amorphous Al2O3 with 7.2 OH per nm², surface Al atom (bonded to 5 O, and to N of the adsorbate; 1.9 Å below the adsorbate-free surface's top heavy atom) beside intact adsorbed 1,2,4-triazole, coverage 0.90 per nm² by PBEsol ΔSCF on r2SCAN+rVV10 geometries (remark: one small patch, and a learned potential made the glass; the surface is metastable, as it has a lower form; its calibration, in a metal, may not carry over) -> binding energy E<sub>b</sub> of the aluminum 2p3/2 level with respect to the vacuum level of the surface without adsorbates (calibrated to one measured line) 79.41 eV
bare NiAl(110), surface Al atom (bonded to 6 Ni and 4 Al, and to O of the adsorbate; level with the adsorbate-free surface's top heavy atom; one of 2 alike) beside intact adsorbed OH, coverage 1.08 per nm² by r2SCAN ΔSCF on r2SCAN+rVV10 geometries (remark: its lab check passed, but had no case like this; its calibration, in a metal, may not carry over) -> BE(Al 2p3/2) relative to the Fermi edge with single-line experimental calibration 72.91 eV
bare RuAl (110) substrate, surface Al atom (bonded to 6 Ru and 3 Al, and to S of the adsorbate; level with the adsorbate-free surface's top heavy atom) beside reacted COS (split into CO (on Ru) and S (on Al and Ru)), 1.00 nm⁻² coverage by RPBE ΔSCF on r2SCAN+rVV10 geometries (remark: its lab check passed, but had no case like this; its calibration, in a metal, may not carry over; other products may be lower) -> BE(Al 2p3/2) relative to the Fermi edge with single-line experimental calibration 72.38 eV